We ran r2SCAN with HSE06 band edges on a Sb atom occupying a Sr lattice site (Sb_Sr) in cubic strontium titanium oxide in Pm-3m, no. 221 (with the pure elements as reservoirs) (remark: not checked against measurements) and found that its defect formation energy with E_F halfway between the VBM and CBM is 4.56 eV and its favored charge state for the Fermi level at the gap center is 1 e.